Computed values

Crystal & Symmetry & Theory & Bulk modulus [GPa] \\
\hline
Ni$_3$CaSi$_2$ & P6/mmm, no. 191 & DFT (PBEsol) & 142 \\
ZnHg$_2$Cd$_3$S$_6$ & P3m1, no. 156 & r2SCAN meta-GGA & 61 \\
Ti4Ni & I4/m & SevenNet-0 (machine-learned potential) & 123 \\
Hf2SnTe6 & C2/m & r2SCAN+D3(BJ) & 25 \\